{"compound": "Co8RhS8", "space_group": "Fm-3m", "method": "r²SCAN", "logarithmic volume derivative of the magnetic moment": 19.0, "inverse volume compressibility [GPa]": 113}